Simulation summary

We ran r²SCAN on a recoil event initiated on the silicon sublattice of Si<sub>3</sub>N<sub>4</sub> (β-Si3N4 structure, bonded to 4 N, 182-atom cell at 0 K, kicked along [0.23 0.03 -0.26 1], 60° from pointing at a bonded neighbour, on a line that passes 1.2 Å from the N atom 3.4 Å ahead, one trajectory after a recoil of 35.7 eV) (remark: not checked against measurements; run without spin, though a magnetic state lies lower) and found that its stored energy of the relaxed damage is 14.77 eV.